With GGA-PBE, we obtain for Pt4Pd2Ge3 (space group Amm2) an enthalpy of formation of -0.4 eV atom⁻¹.
With LAK, we obtain for LiPt7 (space group Fm-3m) (remark: doubtful: it includes the strain energy of another functional's geometry) an enthalpy of formation of -0.2 eV atom⁻¹.
With SCAN, we obtain for Li2ZnSnS4 (space group I-42m) (remark: doubtful: it includes the strain energy of another functional's geometry) an enthalpy of formation of -1.0 eV atom⁻¹.
Calculations on Al8P3As5 (space group Amm2) with GGA-PBEsol yield an enthalpy of formation of -0.5 eV atom⁻¹.
With GGA-PBE, we obtain for In6AlSb5As2 (space group R3m) (remark: doubtful: it includes the strain energy of another functional's geometry) an enthalpy of formation of -0.1 eV atom⁻¹.
With r²SCAN, we obtain for VSiC2 (space group P63mc) (remark: doubtful: it includes the strain energy of another functional's geometry) an enthalpy of formation of 0.0 eV atom⁻¹.
Calculations on NbW3Se8 (space group Pmm2) with optB88-vdW (remark: doubtful: it includes the strain energy of another functional's geometry) yield an enthalpy of formation of -0.6 eV atom⁻¹.
Calculations on TiTa2N3 (space group I4/mmm) with WC (remark: doubtful: it includes the strain energy of another functional's geometry) yield an enthalpy of formation of -1.3 eV atom⁻¹.
Calculations on MgGe2HfO5 (space group P3m1) with rVV10 yield an enthalpy of formation of -2.1 eV atom⁻¹.
Calculations on Ba2ZrTiO6 (space group Pmm2) with GGA-PBE yield an enthalpy of formation of -3.2 eV atom⁻¹.
With GGA-PBEsol, we obtain for rhombohedral BiAlO3 (space group R3c) (started as P1) an enthalpy of formation of -2.2 eV atom⁻¹.
Calculations on SrPtZn (space group Ima2) with DFT-LDA (remark: doubtful: it includes the strain energy of another functional's geometry) yield an enthalpy of formation of -0.5 eV atom⁻¹.